First-principles data

- Sn3AsTe2, (110) film, about 12 Å thick (on the ordered crystal's own axes), with Pb for the outermost Sn: DFT (PBEsol) mean nearest-neighbour distance 2.896 Å, thickness d from the bottommost to the topmost atom 9.634 Å, substituent–host NN distance in the slab 2.911 Å
- YScInAl (P4mm), Ga substituting for In, 1 in 8: r2SCAN+SOC (remark: doubtful: it includes the strain energy of another functional's geometry) energy of substitution -0.08 eV
- RhNiCu$_{2}$ (#119): DFT (PBEsol) lowest Γ-point phonon frequency excluding acoustic modes (imaginary reported as negative) 164.9 cm^-1
- LiLa2SbO6 (P21/c), (010) surface, 11.5 Å film: DFT (PBEsol) surface energy γ 1.16 J m-2
- Ti$_{2}$W$_{2}$CN(100) slab (#119), film thickness 6.3 Å: optPBE-vdW mean density of states in a window of roughly ±0.2 eV centred on E$_{F}$ 0.704 states/eV per atom
- K$_{2}$Pd$_{3}$Te$_{4}$ (#69): HISS calculated smallest valence-to-conduction band gap at the same k-point 1.241 eV
- Pd$_{7}$In$_{3}$(010) slab (#12), film thickness 8.2 Å: hybrid DFT (HSE06) mean density of states in a window of roughly ±0.2 eV centred on E$_{F}$ 0.292 states/eV per atom
- Nb$_{2}$WSi$_{6}$ (#21), Al$_\text{Si}$ (next to 2 Nb, 9 Si and 3 W), with 2.08% aluminum: HSE12s mean density of states in a window of roughly ±0.4 eV centred on E$_{F}$ 0.239 states/eV per atom
- Zr2GaC (R-3m), (11-20) surface, 4.9 Å film: DFT (r2SCAN) surface energy γ 2.25 J m-2
- Y$_{2}$Co$_{4}$Si$_{3}$P (#99), H$_\text{i}^{×}$, 40-atom supercell: DFT (PBEsol) mean density of states in a window of roughly ±0.4 eV centred on E$_{F}$ 0.613 states/eV per atom, total magnetization of the cell 2.861 μB, largest on-site spin moment 0.390 μB
- Sr2CuGa (R3m): DFT (PBEsol) mean density of states in a window of roughly ±0.4 eV centred on E$_{F}$ 0.815 states/eV per atom
- LiGeBiTe$_{3}$ (#156): LAK (remark: doubtful: it includes the strain energy of another functional's geometry) formation enthalpy -0.26 eV per atom
- HfRhAs (#62), V$_\text{As}^{×}$, 24-atom supercell: DFT (r2SCAN) mean density of states in a window of roughly ±0.4 eV centred on E$_{F}$ 0.369 states/eV per atom
- MgZn$_{3}$S$_{2}$Se$_{2}$ (#25): hybrid DFT (HSE06) volume 22.2 Å³ per atom
- 1T-HfTe2 (P-3m1), Ru substituting for Hf, 1 in 9: rVV10 energy of substitution 2.46 eV
- V2Al (I4/mmm), neutral V-on-Al antisite, 27-atom cell: vdW-DF-cx mean density of states in a window of roughly ±0.4 eV centred on E$_{F}$ 1.048 states/eV per atom
- KNiIrCl$_{6}$ (#149): DFT-LDA largest on-site spin moment 1.364 μB
- TiV$_{2}$MoO$_{10}$ (#75), v$_\text{O}^{×}$ (next to 1 Mo and 1 V), 28-atom supercell: DFT (PBEsol) (remark: doubtful: the moment doesn't fit the electron count, so bands are partly filled on this k-mesh) total magnetization of the cell 1.085 μB, largest on-site spin moment 0.307 μB
- CsPdCl$_{3}$(110) slab (#72), film thickness 8.3 Å: DFT-LDA (remark: doubtful: it includes the strain energy of another functional's geometry) surface energy γ 0.24 J m-2
- Ta$_{4}$VMo, (110) slab, t ≈ 9 Å, outermost V atoms replaced with Ti: hybrid DFT (HSE06) mean density of states in a window of roughly ±0.2 eV centred on E$_{F}$ 0.844 states/eV per atom
- V$_{6}$MoMn (#65): DFT (PBEsol) mean density of states in a window of roughly ±0.4 eV centred on E$_{F}$ 1.126 states/eV per atom
- TaMo$_{3}$S$_{6}$Se$_{2}$ (#187), I$_\text{Se}$, 1/8 substitution: MS-B86bl (remark: doubtful: it includes the strain energy of another functional's geometry) energy of substitution 0.71 eV
- Sn$_{5}$Ge$_{3}$Si$_{4}$ (#6), Si$_\text{Sn}^{×}$ (site 5 of 5), 24-atom supercell: DFT (PBEsol) mean density of states in a window of roughly ±0.4 eV centred on E$_{F}$ 0.112 states/eV per atom
- Ga2Al2AsSb3 (Cm): hybrid DFT (HSE06) calculated largest spacing between adjacent energy levels near the Fermi level 0.324 eV, calculated E$_{gap}$ (HOMO-LUMO) 0.324 eV
- Zr4GaC (P4/mcc): MACE-MPA-0 (machine-learned potential) formation enthalpy -0.36 eV per atom
- Fe$_{25}$Ir$_{2}$ (#139), pair in the middle configuration: hybrid DFT (HSE06) mean density of states in a window of roughly ±0.4 eV centred on E$_{F}$ 0.851 states/eV per atom
- YScAl$_{2}$N$_{4}$ (#10), Sc$_\text{Al}^{×}$ (site 2 of 2), 32 atoms per supercell, pure elements as reference: PET-OMat-S (machine-learned potential) E$_{form}$ -1.01 eV
- MoRuGe4 (P21/m), (100) surface, 12.6 Å film: DFT (PBEsol) electron work function 4.60 eV
- Hf3Zr3Ti2N8 (Cm), neutral N vacancy (next to 4 Hf, 1 Ti and 1 Zr), 48-atom cell, from the pure elements: r2SCAN+SOC E$_{form}$ 3.61 eV
- V$_{3}$Ni$_{2}$(110) slab (#139), film thickness 7.0 Å: BLYP mean density of states in a window of roughly ±0.2 eV centred on E$_{F}$ 1.496 states/eV per atom
- V6MoAl (Amm2): HISS mean density of states in a window of roughly ±0.4 eV centred on E$_{F}$ 0.627 states/eV per atom
- VPd$_{2}$NiGe$_{2}$ (#115): r2SCAN+rVV10 mean density of states in a window of roughly ±0.4 eV centred on E$_{F}$ 0.638 states/eV per atom, spin polarisation near the Fermi level -26.43 %, largest on-site spin moment 1.886 μB